Calculated properties

SrCu5Al7(010) surface in Imm2 by DFT-r2SCAN → surface energy 1.23 J/m2
wolframite-type gallium orthotantalate, temperature: 300, grain: 50, mass of: Ga, mass: 54.9 by Boltzmann equation in r2SCAN+U, with Ga's mass set to 54.9 → mean lattice thermal conductivity at 300 K by the Boltzmann equation in r2SCAN+U, with one element's mass changed 9.55 W/(m K), lattice thermal conductivity in its best direction at 300 K by the Boltzmann equation in r2SCAN+U, with one element's mass changed 11.73 W/(m K), lattice thermal conductivity in its worst direction at 300 K by the Boltzmann equation in r2SCAN+U, with one element's mass changed 6.92 W/(m K), ratio of the best direction's lattice thermal conductivity to the worst's at 300 K by the Boltzmann equation in r2SCAN+U, with one element's mass changed 1.70, mean lattice thermal conductivity with one isotope of each element at 300 K by the Boltzmann equation in r2SCAN+U, with one element's mass changed 9.57 W/(m K), mean width of the phonons, as a share of their frequency, at 300 K by the Boltzmann equation in r2SCAN+U, with one element's mass changed 1.76 %
Zr2ON2 in Ibca by DD-r2SCANH with spin-orbit coupling → calculated band gap 2.93 eV
TiNi6Cu in P4/mmm by DFT-r2SCAN → spin polarisation of the current, negative for the minority spin -4 %, lowest plasma frequency of any direction 3.77 eV, highest plasma frequency of any direction 4.14 eV, resistivity times mean free path 10.8 10⁻¹⁶ Ω m², resistivity times mean free path, along the best axis 9.2 10⁻¹⁶ Ω m², resistivity times mean free path, along the worst axis 11.8 10⁻¹⁶ Ω m²